HSE06@PBE predicts that a sheet of BiSbSTe2 (remark: doubtful) has an ionization potential of 4.98 eV.